Simulation summary

HSE12 run on Y2PdGe (space group Amm2), (010) surface, 11.6 Å film (remark: doubtful: it includes the strain energy of another functional's geometry) finished: surface energy = 1.4 J/m^2